DFT results

At the DFT-r2SCAN level, Br|Si3|CH3 with 10×10¹² electrons per cm² shows a ΔE<sub>g</sub> (Stark) of 23 meV, a gate electrode voltage of 0.806 V and a capacitance equivalent thickness of 1.48 nm. At the DFT-r2SCAN level, H|Ge1Si1|Br at −2.5% strain with 20×10¹² holes per cm² shows a ΔE<sub>g</sub> (Stark) of 37 meV.